DFT results

When monoclinic La6SbBi5 (C2/m) is calculated with mBEEF, the density of states within about 0.4 eV of the Fermi energy is 0.143 states/eV per atom.
We ran LAK on NbSn3S5Se3 (Cm) (at 0.5 GPa) and found that its density of states within about 0.4 eV of the Fermi energy is 0.305 states/eV per atom.
We ran PBEsol on cubic Cu4Al (P2_13) ((001) in-plane biaxial strain of +3%, no out-of-plane cell relaxation) (remark: doubtful) and found that its density of states within about 0.4 eV of the Fermi energy is 0.309 states/eV per atom and its E_strained − E_unstrained is 18.60 meV per atom.
We ran r2SCAN on cubic Ta3TiRh4Cu16 (P-43m) and found that its density of states within about 0.4 eV of the Fermi energy is 0.454 states/eV per atom.
When orthorhombic molybdenum hemicarbide (+1.5% (100) biaxial strain) is calculated with OFR2, the density of states within about 0.4 eV of the Fermi energy is 0.567 states/eV per atom.
When C18H10Cl2Sb2O4 (P21/c) is calculated with TASK, the density of states within about 0.4 eV of the Fermi energy is 0.054 states/eV per atom.
We ran PBEsol on monoclinic CrInTe4 (P2/m) ([010] axis strained uniaxially by -1.5%) and found that its density of states within about 0.4 eV of the Fermi energy is 0.507 states/eV per atom, its maximum local spin moment is 2.570 μB and its uniaxial normal stress (compression negative) is -0.614 GPa.
We ran SCAN on orthorhombic Ba2SrNb3O9 (Cmmm) and found that its density of states within about 0.4 eV of the Fermi energy is 0.241 states/eV per atom.